DFT results

Within r2SCAN+SOC, MgGaCrS₄ in No. 74 is found to have a μ_orb of Cr (spins ∥ b) of -0.017 μB and a μ_orb of Cr (spins ∥ c) of -0.017 μB.
HfTiMnFe in No. 99 was studied in DFT (r2SCAN), where its Ranganathan–Ostoja-Starzewski anisotropy index equals 0.70.
The 193Ir Mössbauer spectrum of Sc2IrCuIn4 in Amm2 was studied in DFT (r2SCAN), where its nuclear quadrupole splitting of Ir equals 1.99 mm/s, its principal component of the electric field gradient at the iridium site equals 12.5 ×10²¹ V/m² and its Ir-site field-gradient asymmetry parameter equals 0.44.
KGdMgTe₃ in No. 63 was studied in r2SCAN+rVV10, where its average on-site plus induced spin moment μ_s per Gd equals 7 μB.
MoS₂Cl₃ in No. 14 was studied in hybrid DFT (HSE06), where its calculated minimum direct band gap equals 2.23 eV.
MgIr₃(SO₄)₆ in No. 146 was studied in DFT (r2SCAN), where its N(E_F) with SOC equals 0.36 per eV per atom.
Ti on the Al site in BaAl₂(P₂O₇)₂ in No. 2 (Δμ at the growth limit of lowest defect ΔH_f) was studied in r2SCAN with HSE06 band edges, where its charge-state 0 formation energy (E_F at the VB maximum) equals 0.74 eV.
La2MgIr2 in P4/mbm was studied in DFT (r2SCAN), where its La-site field-gradient asymmetry parameter equals 0.52.
AlHf on amorphous SiO2 was studied in DFT (r2SCAN) (remark: a learned potential made the glass), where its work of adhesion W_ad for rigid separation equals 1.578 J/m^2.
Within r2SCAN with HSE06 band edges, vanadium on the Zr site in Ca₂Zr₃O₈ in No. 12 (Wyckoff site 4h, x = 0, y = 0.26, z = 0.5) is found to have a charge-state transition level (+1/0) referenced to the VBM of 2.88 eV, a charge-state transition level (+1/0) under the CBM of 2.51 eV, a charge-state transition level (0/-1) referenced to the VBM of 3.70 eV, a charge-state transition level (0/-1) under the CBM of 1.70 eV, a charge-state transition level (-1/-2) referenced to the VBM of 4.67 eV and a charge-state transition level (-1/-2) under the CBM of 0.73 eV.
Within r2SCAN+rVV10, Fd-3m Si(111) on P3121 BiPO4(0001) is found to have a work of separation per unit area of 1.72 J/m^2 and an interfacial dipole of -0.37 eV.
Eu₂H₃Br in No. 164 was studied in r2SCAN+U, where its asymptotic Curie temperature equals 17 K.
Within DFT (r2SCAN), Pd3Au in I4/mmm is found to have a principal component of the electric field gradient at the gold site of 1.30 ×10²¹ V/m², an Au-site field-gradient asymmetry parameter of 0.00, a size of the Au NMR quadrupolar coupling C_Q of 17.1 MHz and a max. NQR freq. (Au) of 8.57 MHz.
Within DFT (r2SCAN), cubic BaVO₃ is found to have a Curie temperature (Tc) of 266 K, a MFA critical temperature T_c of 656 K and an energy span of the magnon dispersion of 794 meV.
RbHgCl3 in C2/m was studied in r2SCAN+rVV10, where its principal component of the electric field gradient at the mercury site equals -25.8 ×10²¹ V/m² and its Hg-site field-gradient asymmetry parameter equals 0.98.
Within r2SCAN with HSE06 band edges, Nb on the Hf site in Na₂HfSi₂O₇ in No. 2 is found to have a ΔE_b (classical, nonradiative hole capture, q = 0) of 1.93 eV.